DFT results

hafnium cobalt phosphide (Hf₂Co₁₂P₇) (P6̄), ferromagnetic (0001) sheets with alternating magnetization by DFT-PBEsol → net spin moment 0.2 μB per atom
LuS (lutetium monosulfide) (P6₃/mmc) by DFT-PBEsol → volumetric mass density 8.969 g/cm^3, mean NN distance 2.687 Å, lattice parameter along the a axis 3.621 Å, lattice parameter c 6.751 Å, closest interatomic contact involving lutetium 2.687 Å
ordered Sn₀.₁Si₀.₄Ge₀.₅ (I4̄m2), biaxially strained by -3.6% in the (001) plane by PET-OMat-S (machine-learned potential) → average volume per atom 22 Å³/atom
LiCl (lithium chloride) (P6₃mc), (0001) biaxial strain, ε_∥ = -2.4%, ε_⊥ = 0 by HSE06@PBE → theoretical electronic band gap 7.5 eV [measured: unstrained LiCl (NaCl structure, Fm-3m): band gap = 9.4 eV]